Simulation summary

At the r2SCAN+rVV10 level, the band of the antisymmetric C-H stretch of CH3 bonded to Si (6 modes per cell) at the reacting site after the step O-H* + SiMe3(NMe2) → O-SiMe3* + HNMe2 on α-cristobalite SiO2(101) with 4.9 single silanols per nm² (1.6 nm² cell) (remark: the product may have lower forms) shows an average bond length for the stretching mode of 1.095 angstrom and a longitudinal interatomic force constant (Cartesian IFC) of the bond of 30.0 eV/Å².